First-principles data

Crystal	System	Theory	Remark	Cleavage energy within the Cu, with the interfacial Cu layer remaining attached [J/m2]
coincidence interface of Cu(111) with N-terminated wurtzite AlN(000-1)	13:9 supercell match, relative rotation 13.9°, with the strain (-2.2% and -2.2%) applied to AlN	RPBE	not checked against measurements; an idealized interface; the clean interface may be only metastable	2.47
coherent interface of Cu(111) with two sheets of h-BN	1:1 supercell match, relative rotation 0°, with the strain (0.7% and 0.7%) applied to BN	RPBE+D4	not checked against measurements; an idealized interface	4.05